Simulation summary

H loss from adsorbed CH3CCH to give CH3CC* and H* on the Al/Ni termination of NiAl(110) after preadsorption of 5.3 Al(CH3)/nm², 0.94 nm² surface supercell; RPBE//rev-vdW-DF2 (remark: the layer rearranges into a higher form than its reference, and a lower one may exist); forward barrier Ea,fwd, referenced to the adsorbed reactant 1.67 eV; activation barrier for the back reaction starting from separately adsorbed products 1.34 eV; transition-state energy relative to that on the clean surface, both referenced to the gas phase 0.92 eV